r²SCAN+rVV10 gives ZnNpBr<sub>6</sub> [P-31m] a valence-band hole effective mass within the ab plane of 4.2 m_0. r²SCAN+U gives Sr2FeNbO6 [P4/mmm] a ΔE to next VB (same spin) of 0.45 eV.